Computed values

KHBr2 (I4/mcm), (100) surface, 3.6 Å film by HISS+SOC → calculated electronic band gap 6.19 eV
KSb2Se4 (P-1), neutral v(Sb) defect (3-fold site), 28-site supercell, all Δμ = 0 relative to the elemental phases by SevenNet-l3i5 (machine-learned potential) (remark: doubtful: it relaxed to a cell whose proportions differ from the given one's by over 8%) → E_f 1.40 eV
Ta2W2MoS10, neutral v(Ta) defect (site 1 of 2) in a sheet, 30-site supercell, all Δμ = 0 relative to the elemental phases by rev-vdW-DF2 (remark: doubtful: it includes the strain energy of another functional's geometry) → E_f 6.17 eV
Sc3Zn2Ga (P-3m1) by HSE12s → electronic density of states near the Fermi level (within about 0.2 eV) 0.520 states/eV per atom
Hf3Zr2Se6Te4 (P3m1), neutral Se-on-Te antisite (site 1 of 4), 45-atom cell, from the pure elements by rVV10 → E_f -0.81 eV
ZrRh3Ge2 (P63/mmc), Ga(Ge) defect, 1-in-12 replacement by vdW-DF3-opt2 → electronic density of states near the Fermi level (within about 0.4 eV) 0.367 states/eV per atom
AuCu3Al2 (C2/c), neutral Al(Cu) defect (next to 6 Al, 2 Au and 4 Cu), 48-site supercell, all Δμ = 0 relative to the elemental phases by PET-MAD-S 1.6 (machine-learned potential) → E_f 0.33 eV
Ag3BrI2 (Imm2), (010) surface, 13.5 Å film by PBEsol → valence band maximum below the vacuum level 5.76 eV
Ti2Co3Ir (R-3m) by PBEsol → E_f -0.41 eV per atom
Ba2GaSnAs (P21/m), (100)-oriented surface, 22.6 Å thick by PBEsol → E_surf 0.31 J m⁻²
LaNi2Ga, (10-10) surface slab, ~11 Å thick, indexed on the ordered crystal's axes by r2SCAN → work function 3.33 eV
Ru2Co3Cu5 (P-6m2), Ag(Cu) defect (site 1 of 3), 20% Ag doping by PBEsol → lattice parameter a 2.603 Å, unit-cell edge length c 20.62 Å, average distance from the dopant site to its 12 nearest neighbors 2.667 Å, ΔV_atom/V_atom 4.676 %
CaCu7O12 (Im-3), neutral N(i) defect, 40 atoms per supercell by HSE06 → electronic density of states near the Fermi level (within about 0.4 eV) 0.193 states/eV per atom
BaZn3P3 (Pm-3n), Cd(Zn) defect, 1-in-12 replacement by PET-OMAD-S (machine-learned potential) → substitution energy E_sub 0.60 eV
Hf3RhS6 (R-3) by HSE06 (remark: doubtful: it includes the strain energy of another functional's geometry) → E_f -1.49 eV per atom
Zr4V3N7 (R3m), S(N) defect (site 7 of 7), 4.76% S doping by PBEsol → DOS spin polarization near E_F 0.94 %, total spin moment per cell 0.212 μ_B, largest atomic spin magnetic moment 0.686 μ_B
ZrTi2Ni4Ge4 (Imm2) by MACE-MPA-0 (machine-learned potential) → polycrystalline shear wave velocity 3.196 km/s, Debye temperature from elastic constants 435.7 K
ZrTi2Pd3GeSi2 (Cm) by PBEsol → E_f -0.73 eV per atom
Ga6AlP3As4 (Cm), Ti substituting for Ga (site 3 of 6), 1 in 18 by HISS → total spin moment per cell 1 μ_B, largest atomic spin magnetic moment 0.883 μ_B
Na6CrFeSi2C2O14 (Pm) by AM05 (remark: not the ground state) → largest atomic spin magnetic moment 3.629 μ_B
Cu2PdGeSe4 (I-42m), Sb substituting for Se, 1 in 16 by r2SCAN → electronic density of states near the Fermi level (within about 0.4 eV) 0.505 states/eV per atom
SrH2S2 (P-3m1), isolated sheet, 2-layer by r2SCAN+D4 → valence band maximum below the vacuum level 5.49 eV
YSc2N (R-3m), (11-20) surface, 6.5 Å film by HSE06 → electronic density of states near the Fermi level (within about 0.2 eV) 0.803 states/eV per atom
BPSe4 (P222), S(Se) defect (site 1 of 2), 1-in-32 replacement by r2SCAN+D3(BJ) (remark: doubtful: the cell isn't fully relaxed) → calculated max. energy gap near E_F 1.666 eV, calculated E_LUMO − E_HOMO 1.666 eV